First-principles data

LAK run on Ga6Ir2CeLa in Amm2, no. 38 (remark: doubtful: it includes the strain energy of another functional's geometry) finished: enthalpy of mixing ΔH_mix from the I4mm end members LaIrGa3 and CeIrGa3 = 5.145 meV atom⁻¹